Ba2MnO3 [#71] was studied in DFT (r2SCAN), where its theoretical density equals 6.083 g/cm3, its mean nearest-neighbour distance equals 2.214 Å, its cell length a equals 3.902 Å, its cell parameter along the b axis equals 3.998 Å, its c-axis length equals 13.21 Å and its mean distance between the barium site and the 7 closest atoms equals 2.772 Å. In2Ni3Sb [#191] was studied in DFT (r2SCAN), where its theoretical density equals 8.569 g/cm3, its mean nearest-neighbour distance equals 2.614 Å, its cell length a equals 5.184 Å, its c-axis length equals 4.391 Å and its mean distance between the antimony site and the 6 closest atoms equals 2.592 Å. Within DFT (r2SCAN), B2MnTi2 [#65] is found to have a theoretical density of 5.492 g/cm3, a mean nearest-neighbour distance of 2.103 Å, a cell length a of 3.022 Å, a cell parameter along the b axis of 11.03 Å, a c-axis length of 3.125 Å and a mean distance between the manganese site and the 2 closest atoms of 2.290 Å. Al3GaP2Sb2 [#6] was studied in hybrid DFT (HSE06), where its theoretical density equals 3.865 g/cm3, its mean nearest-neighbour distance equals 2.449 Å, its cell length a equals 6.737 Å, its cell parameter along the b axis equals 4.095 Å, its c-axis length equals 7.103 Å and its angle between the a and c axes of the conventional cell equals 90.08 °. HgZn2S3 [C2] was studied in DFT (r2SCAN), where its theoretical density equals 5.969 g/cm3, its mean nearest-neighbour distance equals 2.363 Å, its cell length a equals 6.877 Å, its cell parameter along the b axis equals 3.775 Å, its c-axis length equals 9.197 Å and its angle between the a and c axes of the conventional cell equals 94.90 °. Ag4CsKRb2S4 [#12] was studied in hybrid DFT (HSE06), where its theoretical density equals 4.499 g/cm3, its mean nearest-neighbour distance equals 2.856 Å, its cell length a equals 21.22 Å, its cell parameter along the b axis equals 4.393 Å, its c-axis length equals 7.642 Å and its angle between the a and c axes of the conventional cell equals 110.8 °. Within DFT (r2SCAN), AlSnZnZr [#47] is found to have a theoretical density of 6.738 g/cm3, a mean nearest-neighbour distance of 2.913 Å, a cell length a of 4.113 Å, a cell parameter along the b axis of 4.127 Å, a c-axis length of 4.389 Å and a mean distance between the aluminum site and the 12 closest atoms of 2.978 Å. ordered Hf0.5Ti0.5V2 [#216] was studied in DFT (r2SCAN), where its theoretical density equals 7.686 g/cm3, its mean nearest-neighbour distance equals 2.682 Å, its cell length a equals 7.190 Å and its mean distance between the titanium site and the 16 closest atoms equals 3.015 Å. Br3ClCs2InK [#6] was studied in DFT (r2SCAN), where its theoretical density equals 3.519 g/cm3, its mean nearest-neighbour distance equals 3.297 Å, its cell length a equals 8.435 Å, its cell parameter along the b axis equals 4.846 Å, its c-axis length equals 8.503 Å and its angle between the a and c axes of the conventional cell equals 109.4 °. AuF3 [#166] was studied in DFT (r2SCAN), where its theoretical density equals 5.913 g/cm3, its mean nearest-neighbour distance equals 2.073 Å, its cell length a equals 5.864 Å, its c-axis length equals 7.184 Å and its mean distance between the gold site and the 6 closest atoms equals 2.073 Å. Experimentally, AuF3 (P6122) has a density of 6.7 g/cm³ (293 K, pycnometry). Li4N4SnTi [#12] was studied in DFT (r2SCAN), where its theoretical density equals 4.427 g/cm3, its mean nearest-neighbour distance equals 2.023 Å, its cell length a equals 12.06 Å, its cell parameter along the b axis equals 3.146 Å, its c-axis length equals 5.527 Å and its angle between the a and c axes of the conventional cell equals 116.4 °. Al3Pt2 [#139] was studied in DFT (r2SCAN), where its theoretical density equals 10.62 g/cm3, its mean nearest-neighbour distance equals 2.616 Å, its cell length a equals 3.303 Å, its c-axis length equals 13.51 Å and its mean distance between the platinum site and the 8 closest atoms equals 2.670 Å. Measurements on Al3Pt2 (phase not stated) find a density of 9.862 g/cm³ (phase stable below 1794 K, X-ray). Within DFT (r2SCAN), C2HfN2Nb3 [#47] is found to have a theoretical density of 9.388 g/cm3, a mean nearest-neighbour distance of 2.220 Å, a cell length a of 3.175 Å, a cell parameter along the b axis of 4.473 Å, a c-axis length of 6.342 Å and a mean distance between the niobium site and the 6 closest atoms of 2.240 Å. MnHfF6 [Fm-3m] was studied in hybrid DFT (HSE06), where its theoretical density equals 4.120 g/cm3, its mean nearest-neighbour distance equals 2.017 Å, its cell length a equals 8.243 Å and its mean distance between the hafnium site and the 6 closest atoms equals 2.003 Å. Measurements on MnHfF6 (Fm-3m) find a density of 4.25 g/cm³ (X-ray density, X-ray powder diffraction). Mg2Pd9Zn [#164] was studied in DFT (r2SCAN), where its theoretical density equals 9.914 g/cm3, its mean nearest-neighbour distance equals 2.742 Å, its cell length a equals 5.537 Å, its c-axis length equals 6.762 Å, its average distance between Zn and its 12 nearest neighbours equals 2.751 Å and its average distance between Mg and its 12 nearest neighbours equals 2.773 Å. Within hybrid DFT (HSE06), ordered Rb1.5K0.5Te [#115] is found to have a theoretical density of 3.005 g/cm3, a mean nearest-neighbour distance of 3.661 Å, a cell length a of 5.992 Å, a c-axis length of 8.475 Å and a mean distance between the tellurium site and the 8 closest atoms of 3.670 Å. Within DFT (PBEsol), AlLa2 [C2/c] is found to have a theoretical density of 6.079 g/cm3, a mean nearest-neighbour distance of 3.232 Å, a cell length a of 9.933 Å, a cell parameter along the b axis of 5.772 Å, a c-axis length of 7.381 Å and an angle between the a and c axes of the conventional cell of 128.1 °. Within DFT (r2SCAN), Ba [#229] (biaxially strained by -1.5% in the (001) plane) is found to have a theoretical density of 3.555 g/cm3, a mean nearest-neighbour distance of 4.369 Å, a min. Ba–1NN distance of 4.369 Å, a longest center-to-vertex distance in the Ba coordination polyhedron of 4.369 Å and a lattice strain Δd/d0 of the (001) planes of 1.506 %. In experiments on unstrained Ba (Im-3m), the density is 3.59 g/cm³. Within DFT (r2SCAN), AuCoTe2 [#194] is found to have a theoretical density of 8.672 g/cm3, a mean nearest-neighbour distance of 2.564 Å, a cell length a of 3.811 Å, a c-axis length of 15.56 Å and a mean distance between the tellurium site and the 4 closest atoms of 2.564 Å. Within DFT (r2SCAN), ZnCd2Se3 [P3m1] is found to have a theoretical density of 5.455 g/cm3, a mean nearest-neighbour distance of 2.552 Å, a cell length a of 4.216 Å, a c-axis length of 20.85 Å and a mean distance between the zinc site and the 4 closest atoms of 2.514 Å. metacinnabar (HgS) (biaxially strained by +3% in the (001) plane) was studied in DFT (r2SCAN), where its theoretical density equals 7.346 g/cm3, its mean nearest-neighbour distance equals 2.579 Å, its min. Hg–1NN distance equals 2.579 Å, its longest center-to-vertex distance in the Hg coordination polyhedron equals 2.579 Å and its lattice strain Δd/d0 of the (001) planes equals -4.836 %. In experiments on unstrained HgS (metacinnabar, F-43m), the density is 7.711 g/cm³ (298 K, X-ray cell volume). AlAs4Ga3In2P2 [#1] was studied in hybrid DFT (HSE06), where its theoretical density equals 4.827 g/cm3, its mean nearest-neighbour distance equals 2.447 Å, its cell length a equals 7.021 Å, its cell parameter along the b axis equals 7.026 Å, its c-axis length equals 7.780 Å and its average distance between Ga and its 4 nearest neighbours equals 2.439 Å. ZnZr3 [#63] was studied in DFT (PBEsol), where its theoretical density equals 7.046 g/cm3, its mean nearest-neighbour distance equals 2.857 Å, its cell length a equals 6.557 Å, its cell parameter along the b axis equals 9.826 Å, its c-axis length equals 4.961 Å and its mean distance between the zinc site and the 12 closest atoms equals 3.071 Å. Fe3Mn [#223] was studied in DFT (r2SCAN), where its theoretical density equals 7.397 g/cm3, its mean nearest-neighbour distance equals 2.388 Å, its cell length a equals 4.640 Å, its average distance between Mn and its 12 nearest neighbours equals 2.594 Å and its average distance between Fe and its 12 nearest neighbours equals 2.672 Å.